| Compound | Symmetry | Method | Result |
|---|---|---|---|
| KYGeCl6 | P-31c | r²SCAN+rVV10 | elastic tensor component C11 37.5 GPa; elastic tensor component C12 24.5 GPa; elastic tensor component C13 13.3 GPa; elastic tensor component C33 16.8 GPa; elastic tensor component C44 8.8 GPa; elastic tensor component C15 3.6 GPa |
| CaY3Pt2 | Pmc21, #26 | r2SCAN | elastic tensor component C11 99.7 GPa; elastic tensor component C12 56.6 GPa; elastic tensor component C13 50.3 GPa; elastic tensor component C22 103 GPa; elastic tensor component C23 49.8 GPa; elastic tensor component C33 89.0 GPa |
| ScIrGa | Pnma, #62 | r2SCAN | elastic tensor component C11 182 GPa; elastic tensor component C12 110 GPa; elastic tensor component C13 100 GPa; elastic tensor component C22 216 GPa; elastic tensor component C23 153 GPa; elastic tensor component C33 220 GPa |
| Mg14NiFeO16 | Pmmm, #47 | r²SCAN+U | elastic tensor component C44 139 GPa; elastic tensor component C55 139 GPa; elastic tensor component C66 141 GPa |